Calculated properties

| formula | system | method | remark | result |
|---|---|---|---|---|
| bare Au(111) | ordered monolayer of the carboxylic acid C13H10O2 (R-COOH → RCOO* + ½ H2, R = biphenyl-4-yl), 4.58 molecules per nm², 2 per cell | optB88-vdW on rev-vdW-DF2 geometries | not checked against measurements; without the herringbone reconstruction | grafting energy per molecule from the vapour onto the ungrafted surface (favourable when negative) -0.77 eV |
| unfunctionalized TiN(100) | ordered monolayer of the sulfonic acid C10H5F17O3S (R-SO3H → RSO3* + ½ H2, R = 1H,1H,2H,2H-perfluorodecyl), surface density 2.8 molecules per nm², 1 in each cell | rev-vdW-DF2 | not checked against measurements | grafting energy per molecule from the vapour onto the ungrafted surface (favourable when negative) -3.37 eV; area-normalised energy of reaction between the uncoated substrate and the vapour (negative when exothermic) -9.4 eV/nm²; bare-substrate work function 3.20 eV |
| uncoated rutile-phase GeO₂(110) | ordered monolayer of the thiol C4H10S (R-SH → RS* + H*, R = butyl, H* on a surface anion), surface density 2.8 molecules per nm², 1 in each cell | r²SCAN+rVV10 on rev-vdW-DF2 geometries | not checked against measurements; sensitive to the slab's thickness | grafting energy per molecule from the vapour onto the ungrafted surface (favourable when negative) -1.92 eV |
| bare Re(0001) | ordered monolayer of the phosphonic acid C4H11O3P (R-PO(OH)2 → RPO3H* + ½ H2, R = butyl), 5.08 molecules per nm², 1 per cell | optB88-vdW on rev-vdW-DF2 geometries | not checked against measurements | grafting energy per molecule from the vapour onto the ungrafted surface (favourable when negative) -2.77 eV |
| clean Ni(111) | ordered monolayer of the phosphonic acid C8H19O3P (R-PO(OH)2 → RPO3* + H2, R = octyl), surface density 4.81 molecules per nm², 1 in each cell | r²SCAN+rVV10 on rev-vdW-DF2 geometries | not checked against measurements | grafting energy per molecule from the vapour onto the ungrafted surface (favourable when negative) -1.94 eV; bare-substrate work function 5.04 eV |
| unfunctionalized MgO(100) | ordered monolayer of the amine C10H6F17N (R-NH2 → RNH2*, R = 1H,1H,2H,2H-perfluorodecyl), surface density 3.25 molecules per nm², 2 in each cell | rev-vdW-DF2 | not checked against measurements | grafting energy per molecule from the vapour onto the ungrafted surface (favourable when negative) -1.29 eV; area-normalised energy of reaction between the uncoated substrate and the vapour (negative when exothermic) -4.2 eV/nm² |
| bare Cu(111) | ordered monolayer of the carboxylic acid C8H8O2 (R-COOH → RCOO* + ½ H2, R = benzyl), 3.64 molecules per nm², 1 per cell | BEEF-vdW on rev-vdW-DF2 geometries | not checked against measurements | grafting energy per molecule from the vapour onto the ungrafted surface (favourable when negative) -0.57 eV; bare-substrate work function 4.99 eV |
| clean anatase TiO₂(101) surface | ordered monolayer of the sulfonic acid C10H5F17O3S (R-SO3H → RSO3* + H*, R = 1H,1H,2H,2H-perfluorodecyl, H* on a surface anion), surface density 3.45 molecules per nm², 2 in each cell | BEEF-vdW on rev-vdW-DF2 geometries | not checked against measurements | grafting energy per molecule from the vapour onto the ungrafted surface (favourable when negative) -2.30 eV |
| clean Ta(110) | ordered monolayer of the amine C10H6F17N (R-NH2 → RNH2*, R = 1H,1H,2H,2H-perfluorodecyl), surface density 3.26 molecules per nm², 1 in each cell | optB88-vdW on rev-vdW-DF2 geometries | not checked against measurements | grafting energy per molecule from the vapour onto the ungrafted surface (favourable when negative) -2.14 eV |
| bare monoclinic WO3(001) | ordered monolayer of the carboxylic acid C8H8O2 (R-COOH → RCOO* + H*, R = benzyl, H* on a surface anion), 3.69 molecules per nm², 2 per cell | r²SCAN+rVV10 on rev-vdW-DF2 geometries | not checked against measurements; protons moved, so the layer isn't quite the equation's product | grafting energy per molecule from the vapour onto the ungrafted surface (favourable when negative) -1.78 eV |
| clean Rh(111) | ordered monolayer of the phosphonic acid C7H9O3P (R-PO(OH)2 → RPO3H* + ½ H2, R = benzyl), surface density 3.22 molecules per nm², 1 in each cell | rev-vdW-DF2 | not checked against measurements | grafting energy per molecule from the vapour onto the ungrafted surface (favourable when negative) -1.87 eV; area-normalised energy of reaction between the uncoated substrate and the vapour (negative when exothermic) -6.0 eV/nm²; bare-substrate work function 5.46 eV |
| OH-saturated 4H-SiC(0001), each outermost Si carrying one OH | ordered monolayer of the silanetriol C11H24O3Si (O-H* + R-Si(OH)3 → O-Si(OH)2R* + H2O, R = undec-10-enyl), surface density 3.49 molecules per nm², 2 in each cell | optB88-vdW on rev-vdW-DF2 geometries | not checked against measurements; on the hexagonally stacked one of this polytype's two terraces; the silanes aren't cross-linked | grafting energy per molecule from the vapour onto the ungrafted surface (favourable when negative) -1.61 eV |
| diamond(111) with each outermost C atom bearing one H | ordered monolayer of the alkyne C6H10 (C-H* + R-C≡CH → C-CH=CHR*, R = butyl), surface density 5.21 molecules per nm², 2 in each cell | optB88-vdW on rev-vdW-DF2 geometries | not checked against measurements | grafting energy per molecule from the vapour onto the ungrafted surface (favourable when negative) -1.64 eV |
| clean W(110) | ordered monolayer of the carboxylic acid C12H25NO2 (R-COOH → RCOO* + ½ H2, R = 11-aminoundecyl), surface density 3.54 molecules per nm², 1 in each cell | r²SCAN+rVV10 on rev-vdW-DF2 geometries | not checked against measurements; a carboxylate has bent over, and binds through its carbon too | grafting energy per molecule from the vapour onto the ungrafted surface (favourable when negative) -3.34 eV |
| bare AlN(10-10) | ordered monolayer of the thiol C10H5F17S (R-SH → RS* + H*, R = 1H,1H,2H,2H-perfluorodecyl, H* on a surface anion), 3.24 molecules per nm², 1 per cell | BEEF-vdW on rev-vdW-DF2 geometries | not checked against measurements | grafting energy per molecule from the vapour onto the ungrafted surface (favourable when negative) -3.76 eV |
| bare tetragonal SrTiO3(001), SrO-ended | ordered monolayer of C6H6O (R-OH → RO* + H*, R = phenyl, H* on a surface anion), surface density 2.2 molecules per nm², 2 in each cell | r²SCAN+rVV10 on rev-vdW-DF2 geometries | not checked against measurements | grafting energy per molecule from the vapour onto the ungrafted surface (favourable when negative) -2.21 eV |
| adsorbate-free θ-phase TaN(0001) with Ta as the top layer | ordered monolayer of the thiol C6H6S (R-SH → RS* + ½ H2, R = phenyl), surface density 4.48 molecules per nm², 2 in each cell | rev-vdW-DF2 | not checked against measurements; the uncoated surface has a lower, rebuilt form; a ring has leant over, and binds through its carbons | grafting energy per molecule from the vapour onto the ungrafted surface (favourable when negative) -3.40 eV; area-normalised energy of reaction between the uncoated substrate and the vapour (negative when exothermic) -15.3 eV/nm² |
| bare Ga₂O₃(010) in its β phase | ordered monolayer of the sulfonic acid C8H18O3S (R-SO3H → RSO3* + H*, R = octyl, H* on a surface anion), surface density 2.91 molecules per nm², 2 in each cell | rev-vdW-DF2 | not checked against measurements; the uncoated surface has a lower, rebuilt form | grafting energy per molecule from the vapour onto the ungrafted surface (favourable when negative) -3.45 eV; area-normalised energy of reaction between the uncoated substrate and the vapour (negative when exothermic) -10.1 eV/nm² |
| unpassivated (10-10) face of wurtzite ZnO | ordered monolayer of the carboxylic acid C13H10O2 (R-COOH → RCOO* + H*, R = biphenyl-4-yl, H* on a surface anion), surface density 2.98 molecules per nm², 1 in each cell | BEEF-vdW on rev-vdW-DF2 geometries | not checked against measurements | grafting energy per molecule from the vapour onto the ungrafted surface (favourable when negative) -2.69 eV |
| unfunctionalized GaN(10-10) | ordered monolayer of the carboxylic acid C7HF5O2 (R-COOH → RCOO* + H*, R = pentafluorophenyl, H* on a surface anion), surface density 4.06 molecules per nm², 2 in each cell | optB88-vdW on rev-vdW-DF2 geometries | not checked against measurements | grafting energy per molecule from the vapour onto the ungrafted surface (favourable when negative) -3.90 eV |
| bare Al(111) | ordered monolayer of the thiol C11H22S (R-SH → RS* + ½ H2, R = undec-10-enyl), 4.84 molecules per nm², 1 per cell | BEEF-vdW on rev-vdW-DF2 geometries | not checked against measurements; a thicker slab binds a little more weakly | grafting energy per molecule from the vapour onto the ungrafted surface (favourable when negative) -1.54 eV |
| bare NiAl(110) | ordered monolayer of the carboxylic acid C3H6O2 (R-COOH → RCOO* + ½ H2, R = ethyl), 3.46 molecules per nm², 2 per cell | BEEF-vdW on rev-vdW-DF2 geometries | not checked against measurements | grafting energy per molecule from the vapour onto the ungrafted surface (favourable when negative) -1.45 eV; bare-substrate work function 4.91 eV |
| clean Ti(0001) | ordered monolayer of the carboxylic acid C9H18O2 (R-COOH → RCOO* + ½ H2, R = octyl), surface density 4.49 molecules per nm², 1 in each cell | rev-vdW-DF2 | not checked against measurements; r2SCAN+rVV10's magnetism here may be an artefact; a carboxylate has bent over, and binds through its carbon too; without spin, though the layer may be magnetic | grafting energy per molecule from the vapour onto the ungrafted surface (favourable when negative) -5.49 eV; area-normalised energy of reaction between the uncoated substrate and the vapour (negative when exothermic) -24.7 eV/nm² |
| bare Ag(111) | ordered monolayer of the carboxylic acid C12H24O3 (R-COOH → RCOO* + ½ H2, R = 11-hydroxyundecyl), 4.63 molecules per nm², 1 per cell | r²SCAN+rVV10 on rev-vdW-DF2 geometries | not checked against measurements | grafting energy per molecule from the vapour onto the ungrafted surface (favourable when negative) -1.41 eV; bare-substrate work function 4.53 eV |
| bare WC(0001), ending in W | ordered monolayer of the thiol C8H18S (R-SH → RS* + ½ H2, R = octyl), surface density 3.9 molecules per nm², 2 in each cell | r²SCAN+rVV10 on rev-vdW-DF2 geometries | not checked against measurements | grafting energy per molecule from the vapour onto the ungrafted surface (favourable when negative) -3.33 eV; bare-substrate work function 5.15 eV |
| clean Pt(111) | ordered monolayer of the phosphonic acid C6H7O3P (R-PO(OH)2 → RPO3H* + ½ H2, R = phenyl), surface density 4.28 molecules per nm², 2 in each cell | optB88-vdW on rev-vdW-DF2 geometries | not checked against measurements | grafting energy per molecule from the vapour onto the ungrafted surface (favourable when negative) -1.35 eV |
| clean Co(0001) | ordered monolayer of the phosphonic acid C12H11O3P (R-PO(OH)2 → RPO3H* + ½ H2, R = biphenyl-4-yl), surface density 3.81 molecules per nm², 2 in each cell | optB88-vdW on rev-vdW-DF2 geometries | not checked against measurements | grafting energy per molecule from the vapour onto the ungrafted surface (favourable when negative) -2.60 eV |
| bare La₂O₃(0001) in its hexagonal polymorph | ordered monolayer of the amine C6H7N (R-NH2 → RNH2*, R = phenyl), surface density 4.99 molecules per nm², 2 in each cell | optB88-vdW on rev-vdW-DF2 geometries | not checked against measurements | grafting energy per molecule from the vapour onto the ungrafted surface (favourable when negative) -1.01 eV |
| bare α-Al2O3(0001) | ordered monolayer of the carboxylic acid C12H25NO2 (R-COOH → RCOO* + H*, R = 11-aminoundecyl, H* on a surface anion), 2.56 molecules per nm², 1 per cell | r²SCAN+rVV10 on rev-vdW-DF2 geometries | not checked against measurements | grafting energy per molecule from the vapour onto the ungrafted surface (favourable when negative) -3.13 eV |
| bare Mo₂N(001) in its β phase | ordered monolayer of the amine C4H11N (R-NH2 → RNH2*, R = butyl), surface density 5.54 molecules per nm², 1 in each cell | r²SCAN+rVV10 on rev-vdW-DF2 geometries | not checked against measurements; r2SCAN+rVV10's magnetism here may be an artefact; the uncoated surface has a lower, rebuilt form | grafting energy per molecule from the vapour onto the ungrafted surface (favourable when negative) -1.39 eV |
| clean Ir(111) | ordered monolayer of the sulfonic acid C18H38O3S (R-SO3H → RSO3* + ½ H2, R = octadecyl), surface density 3.93 molecules per nm², 1 in each cell | rev-vdW-DF2 | not checked against measurements; a thicker slab probably binds a little more strongly | grafting energy per molecule from the vapour onto the ungrafted surface (favourable when negative) -2.44 eV; area-normalised energy of reaction between the uncoated substrate and the vapour (negative when exothermic) -9.6 eV/nm² |
| unfunctionalized RuAl(110) | ordered monolayer of the phosphonic acid C11H25O3P (R-PO(OH)2 → RPO3H* + ½ H2, R = undecyl), surface density 3.19 molecules per nm², 2 in each cell | rev-vdW-DF2 | not checked against measurements; r2SCAN+rVV10's magnetism here may be an artefact | grafting energy per molecule from the vapour onto the ungrafted surface (favourable when negative) -2.78 eV; area-normalised energy of reaction between the uncoated substrate and the vapour (negative when exothermic) -8.9 eV/nm²; bare-substrate work function 4.95 eV |